Computed values

HSE06-D3(BJ)//r2SCAN+rVV10 with a ωB97M-V cluster correction predicts that the reaction H2O(g) → OH* + H* (dissociative adsorption) at two bonded surface atoms (bare Si and bare Si) on otherwise H-covered Si(110) (1.25 nm² cell) (remark: r2SCAN+rVV10 missed its lab check on barriers) has an activation barrier (from the adsorbed state) of 0.74 eV, a transition-state energy (relative to the separated reactants) of -0.23 eV and a reverse barrier of 2.64 eV.
RPBE//r2SCAN+rVV10 gives the etch step (*O)2Si(OH)2 + COF2(g) → (*O)2SiF(OH) + COF(OH)(g) (COF2 replacing OH) on α-quartz SiO2(0001) with 9.7 geminal silanols per nm² (1.44 nm² cell) (remark: r2SCAN+rVV10 missed its lab check on barriers) an activation barrier (from the adsorbed state) of 1.35 eV, a transition-state energy (relative to the separated reactants) of 1.48 eV, a reverse barrier (from the adsorbed products) of 2.31 eV and an overall barrier (largest rise from any state to a later one, desorption included) of 1.48 eV.